Computed values

With OFR2, we obtain for Ta2TiCN2 in P-3m1 a volume of 10 Å³ per atom. Calculations on ZrInAgSe3 in P2_1/m with r2SCAN0 yield a volume of 26 Å³ per atom. Calculations on kesterite-type ZnCu2GeTe4 (+0.5% biaxial strain parallel to (110)) with PBEsol yield a volume of 27 Å³ per atom. With r2SCAN+D3(BJ), we obtain for InGeS3 in C2/m (-2% biaxial strain parallel to (001)) a volume of 22 Å³ per atom.